Calculated properties

[DFT-PBEsol] (10-10) 4H-SiC surface, 10.7-Å-thick slab passivated with hydrogen: electron affinity (EA) = 2.51 eV
[DFT-PBE] SnSiC2 in P3m1, (11-20) surface, 6.7 Å film: electron affinity (EA) = 4.42 eV
[DFT-r2SCAN] SnPbS2, thin (110)-oriented layer, ~12 Å thick ({100} of the parent cubic lattice), outermost Pb replaced by Mg: electron affinity (EA) = 3.05 eV
[HSE06@PBE] (001) GeSiO4 surface in P-421m, thickness t = 5.6 Å: electron affinity (EA) = 4.57 eV
[DFT-PBEsol] ZrS2, two-dimensional crystal: electron affinity (EA) = 5.34 eV
[HSE06@PBE] (11-20) MgCd2S2Se surface in P3m1, thickness t = 4.2 Å: electron affinity (EA) = 3.52 eV
[DFT-r2SCAN] (110) C surface in Fd-3m, 13.8-Å-thick slab passivated with hydrogen: electron affinity (EA) = 0.59 eV
[PW91] (110) zinc-blende SiGe surface, 5.9-Å-thick slab passivated with hydrogen: electron affinity (EA) = 3.25 eV